Simulation summary

a Si dangling bond (backed by two O and one Si) near the interface of SiO2 on Si0.75Ge0.25(110) strained to Si, 1.4 Å into the amorphous SiO2 from interface 1 by r2SCAN meta-GGA (remark: one site in one model; the same calculation in HSE06 missed its lab check) -> thermodynamic charge transition level ε(+1/0) referenced to the Si0.75Ge0.25 valence band maximum 0.05 eV
Si vacancy with added H near the interface of HfO2/SiO2 on Si0.75Ge0.25(001) strained to Si, 3.1 Å into Si0.75Ge0.25 from interface 1 (top (001) face of Si0.75Ge0.25, in contact with SiO2) by TASK (remark: one site in one model; one charge is only metastable; the same calculation in HSE06 missed its lab check) -> thermodynamic charge transition level ε(+1/0) referenced to the Si0.75Ge0.25 valence band maximum -0.16 eV, thermodynamic charge transition level ε(-1/-2) referenced to the Si0.75Ge0.25 valence band maximum 1.24 eV